First-principles data

When the etch step (*Si)3SiH + Br2(g) → (*Si)3SiBr + HBr(g) (Br2 replacing H) on Si(111):H with one H per top Si (cell area 1.15 nm²) is calculated with RPBE//r2SCAN+rVV10 (remark: not checked against measurements), the E_ads before reaction (negative = bound) is 0.14 eV and the energy of reaction at the most favorable site found, from isolated reactants to desorbed products is -1.65 eV.

We ran r2SCAN+rVV10 with PBEsol's Born charges and ε∞ on (Al, H) co-doped rutile TiO2 (1 Ti-site Al and 1 interstitial H in 8 f.u.) (lowest-energy configuration sampled, (110) thin film at 0% biaxial epitaxial strain, space group P1, axes referred to ideal rutile with a ≤ b, monodomain at 0 K and constant strain) (remark: this method missed its lab check; seems to include a switch that may be irreversible; the cell is polar, so this may be a frozen ferroelectric's response; undoped rutile TiO2 comes out much too soft) and found that its relative permittivity normal to the film between −1 and +1 MV/cm is 137, its through-thickness polarization induced by a 1 MV/cm field (polarity with the weaker response) is 6.59 μC/cm2 and its out-of-plane Wst at 1 MV/cm (stiffer field polarity) is 3.11 J/cm³.

When the reaction HfCp(NMe2)3 → C11H22HfN3* + H* (by C-H scission; HfCp(NMe2)3 = (cyclopentadienyl)tris(dimethylamido)hafnium) at a full inhibitor layer of acetic acid (bound by AcOH → C2H3O2* + ½ H2; 6.7 per nm²), less one molecule per cell, on bare Cu(111) (1.48 nm² cell) is calculated with r2SCAN+rVV10 (remark: an unconfirmed saddle), the Bader charge of the reacting Cu atom at the transition state is 0.10 e, the Bader charge of the reacting C atom at the transition state is 0.51 e and the Bader charge of the reacting H atom at the transition state is -0.23 e.

When an In atom (bonded to 5 O; 3.66 Å from the defect) at an O vacancy holding one H (charge +1; as H on metal; the missing O was bonded to 1 In, 2 Ga and 1 Zn; nearest metals Ga at 1.8 Å, Zn at 2.1 Å, In at 2.3 Å, Ga at 2.3 Å and Ga at 3.4 Å) in am-InGaZnO4 is calculated with r2SCAN meta-GGA (remark: not checked against measurements; a learned potential made the glass; without the cell's charged background, about 0.2 eV higher per unit of positive charge; with the core hole its sign may differ), the In 1s XPS binding energy shift (initial-state approximation) referenced to the mean of all In sites in the defect-free film is -0.26 eV and the initial-state In 1s core-level binding energy shift relative to the same atom in the defect-free structure is -0.11 eV.

When one H2 molecule in amorphous TiO2 (at one cell's lowest site, centred 2.57 Å from the nearest atom of the undisturbed glass, closest contact H to O 2.33 Å) is calculated with PBE0-D3(BJ) on r2SCAN+rVV10 geometries (remark: not checked against measurements; a learned potential made the glass), the gas insertion energy E_ins (w.r.t. the free gas, negative for binding) is -0.06 eV.

When the H-Mg pair (H_i–Mg_Ga) in beta-gallium sesquioxide (charge +1, spin 1/2, on the Ga site with 6 O at a mean 2.00 Å, about C1 symmetry, nucleus: H with 1 O at 0.98 Å, part of the defect, 3.62 Å from the atom with the most spin) is calculated with DD-PBE0 on HSE06 geometries, the ¹H Fermi contact coupling is -0.05 MHz, the ¹H anisotropic hyperfine constant b (A∥ = a + 2b) is 1.42 MHz and the site spin magnetisation (Voronoi-cell integration) is 0.000 electrons.

When [SbF5(OH)]⁻(aq) (singlet state, octahedral geometry) is calculated with B3LYP-D4/C-PCM with no outer waters, the O–H bond length for the most positively charged H is 0.974 angstrom, the ZPE is 60.8 kJ/mol and the number of atoms directly bonded to the antimony atom is 6.

When the gas-phase dissociative ionization e⁻ + Fe(chd)(CO)2 → Fe(CO)2 + chd⁺ + 2 e⁻ (chd: 1,3-cyclohexadiene) is calculated with ωB97M-V//ωB97X-D3(BJ) (remark: not checked against measurements; a ground state's spin is unsure), the thermodynamic threshold (T = 0 K) is 9.66 eV.

We ran ωB97M-V//ωB97X-D3(BJ) on gaseous Pt(OAc) (name: (acetato)platinum) and found that its platinum 6s content of the orbital containing the added electron in the rearranged negative ion is 50 %, its platinum 5d content of the orbital containing the added electron in the rearranged negative ion is 44 % and its RMS orbital radius r_rms of the additional electron in the rearranged negative ion is 1.6 angstrom.

When hexafluorobutadiene adsorbed on amorphous SiO2 with 4.1 OH per nm² (coverage 0.69 per nm², intact) is calculated with HSE06-D3//r2SCAN+rVV10 (remark: the same calculation in r2SCAN+rVV10 missed its lab check; one small patch, and a learned potential made the glass; the surface is metastable, as it has a lower form), the adsorption energy, defined as E(adsorbate/surface) − E(surface) − E(free adsorbate) is -0.64 eV.

We ran a collision-limit estimate on CCSD(T)//PBE0-D3(BJ) on the gas-phase reaction SeCl(hmds) → SeCl + hmds (hmds: bis(trimethylsilyl)amido) (remark: not checked against measurements) and found that its log10 of the upper-bound first-order rate constant (s⁻¹) in the high-pressure limit at 200 °C is -11.7, its log10 of the upper-bound first-order rate constant (s⁻¹) in the high-pressure limit at 300 °C is -6.3 and its log10 of the upper-bound first-order rate constant (s⁻¹) in the high-pressure limit at 400 °C is -2.5.

We ran r2SCAN+rVV10 on an unsupported (-101) nanosheet comprising 8 cationic layers of m-HfO2 (P21/c) (under +3% biaxial strain, clean surfaces) (remark: not checked against measurements) and found that its σ11 for bulk material strained to match the film (axis 1 along the 5.34 Å in-plane cell edge, tension positive) is 12.46 GPa, its in-plane stress perpendicular to the 5.34 Å cell edge in the bulk crystal at the same strain (tensile positive) is 10.98 GPa, its unsigned in-plane shear stress of the strain-matched bulk in the direction of the 5.34 Å cell edge is 0.01 GPa, its σ_surf along the 5.34 Å cell vector (tension-positive convention) is -5.05 N/m, its in-plane surface stress normal to the 5.34 Å lattice vector (positive = tensile) is 1.41 N/m and its magnitude of the surface stress fxy (x along the 5.34 Å cell edge) is 0.01 N/m.

We ran rev-vdW-DF2 on Al(CH3)Cl2 on Al-terminated θ-CuAl2(001) and found that its shortest bond from adsorbate Al to surface Al is 2.56 angstrom, its minimum adsorbate–surface Cl–Al distance is 2.41 angstrom, its Al-C bond length of the adsorbed species is 1.96 angstrom, its C-H bond length of the adsorbed species is 1.10 angstrom and its d_max(Al-Cl) within the adsorbate is 2.35 angstrom.

We ran rev-vdW-DF2 on an ordered monolayer of the phosphonic acid C11H25O3P (R-PO(OH)2 → RPO3H* + H*, R = undecyl, H* on a surface anion) on bare (-111)-oriented monoclinic ZrO2 surface (2-molecule cell, 4.51 molecules/nm²) (remark: not checked against measurements; a proton has passed between the heads, so the equation gives their average form) and found that its SAM formation energy per molecule vs the unfunctionalized surface and gas-phase precursor (negative if exothermic) is -3.31 eV and its areal reaction energy ΔE/A (uncoated surface and gas as reference, ΔE < 0 favorable) is -14.9 eV/nm².

We ran LAK on r2SCAN geometries on an O atom (bonded to 1 In, 2 Ga and 1 Zn; to 2 Ga and 1 Zn without the defect; 2.87 Å from the defect) at an O vacancy holding one H (charge -1; as H on metal; the missing O was bonded to 3 In and 1 Ga; nearest metals Ga at 1.6 Å, In at 2.2 Å, In at 2.4 Å, In at 2.5 Å and Ga at 3.4 Å) in amorphous InGaZnO_x (In/Ga/Zn molar ratio 2/1/2) (remark: such values missed their lab check; a learned potential made the glass; it may ionize in a larger cell; metals trap two of the electrons, and in HSE06 such forms are almost never as stable as charge +1; includes a lasting rearrangement of the glass) and found that its ¹⁷O C_Q is 3.43 MHz.

We ran rev-vdW-DF2 on BF3* on Ir(211) and found that its d_max(F-B) within the adsorbate is 1.33 angstrom.

When t-Hf0.5Zr0.5O2:Sc (P42/nmc) with 6.25% Sc on the cation sublattice and 1.56% charge-compensating V_O on the O sublattice (on a (001) polar-phase template at -1% epitaxial strain, in its own energetically favored orientation, one Hf15Zr15Sc2O63 quasirandom configuration) is calculated with DFT (PBEsol) (remark: the same calculation in r2SCAN+rVV10 missed its lab check), the average low-frequency dielectric constant at constant strain is 51.9, the clamped out-of-plane static dielectric constant with the c axis lying in the film plane is 69.8, the lowest eigenvalue of the clamped static dielectric tensor is 20.1, the intermediate principal low-frequency dielectric constant at constant strain, ionic plus electronic is 63.3 and the largest eigenvalue of the static dielectric tensor at fixed strain is 72.3.

When an isolated pair of neutral Rb and In atoms (lowest electronic state found, relative to the separate atoms) is calculated with scalar-relativistic Hartree-Fock (remark: not checked against measurements), the interaction energy ΔE_int at 1.3 Å is 69.36 eV, the interaction energy ΔE_int at 1.4 Å is 48.95 eV, the interaction energy ΔE_int at 1.5 Å is 34.91 eV, the interaction energy ΔE_int at 1.6 Å is 25.13 eV, the interaction energy ΔE_int at 1.8 Å is 13.38 eV and the interaction energy ΔE_int at 2 Å is 7.362 eV.

When Si-O scission by HO2⁻(aq) (no O-O scission in the anion, SiO2 modeled as the cluster SiF3-OSi(OH)3) (3 additional explicit H₂O, etchant at 1 mol L⁻¹, associative reaction path) is calculated with r2SCAN-D4/SMD//B3LYP-D4 (remark: this method missed its lab check), the ΔG(isolated reactants → TS4 with 2 H transfers) at 25 °C is -32.0 kJ/mol, the free energy of the adduct INT4 relative to the isolated reactants at 25 °C is -31.6 kJ/mol, the ΔG for forming the fifth intermediate, an adduct, from the separate reactants at 25 °C is -36.6 kJ/mol, the free energy of the sixth transition state (Si-O bond breaking) relative to the isolated reactants at 25 °C is -27.5 kJ/mol and the Gibbs energy ΔG of the post-reactive complex relative to the reactants at infinite separation (25 °C) is -60.3 kJ/mol.

We ran ωB97M-V//ωB97X-D3(BJ) on the gas-phase dissociation Hf(NMe2)2(OH)⁺ → Hf(NMe2)2⁺ + OH (remark: not checked against measurements) and found that its dissociation energy at 0 K is 5.68 eV.

When an In atom (bonded to 6 O; 3.81 Å from the defect) at an O vacancy holding one H (charge -1; as H on metal; the missing O was bonded to 3 In and 1 Zn; nearest metals In at 1.7 Å, Zn at 2.1 Å, In at 2.5 Å, In at 2.6 Å and In at 3.4 Å) in amorphous InGaZnO_x (In/Ga/Zn molar ratio 5/1/3) is calculated with r2SCAN meta-GGA (remark: such values missed their lab check, which had only other elements; a learned potential made the glass; it may ionize in a larger cell; metals trap two of the electrons, and in HSE06 such forms are almost never as stable as charge +1), the ¹¹⁵In quadrupolar coupling constant C_Q is -105 MHz and the quadrupolar asymmetry parameter ηQ is 0.64.

When IrCl(CO)3 adsorbed at the (011) face of IrSi with Si termination (axis convention b < a < c) is calculated with detailed balance with unit sticking on rev-vdW-DF2 (remark: this method missed its lab check on binding energies; some starts fell apart, so it may be short-lived), the log₁₀ of the desorption rate coefficient in s⁻¹ at 200 °C is -12.9, the log₁₀ of the desorption rate coefficient in s⁻¹ at 300 °C is -7.5 and the log₁₀ of the desorption rate coefficient in s⁻¹ at 400 °C is -3.8.

When GeH3⁻ formation from Ge(GeH3)Cl3 by gas-phase DEA with loss of neutral GeCl3 is calculated with B2GP-PLYP-D3(BJ)//ωB97X-D3(BJ) (remark: not checked against measurements), the thermodynamic threshold (T = 0 K) is 1.44 eV.

We ran r2SCAN-D4//rev-vdW-DF2 on solid Ag(C10H22O5)(hfac) (C10H22O5 has SMILES COCCOCCOCCOCCOC) (molecular solid crystallizing in P21/c, primitive cell containing 4 formula units) (remark: the same calculation in rev-vdW-DF2 missed its lab check on differences between like compounds) and found that its energy of sublimation in the static-lattice approximation is 148.6 kJ/mol, its Δ_subH at 298 K (approximated by static Δ_subE − 2RT) is 143.6 kJ/mol and its D4 London dispersion contribution to the sublimation energy (no vibrations) is 82.5 kJ/mol.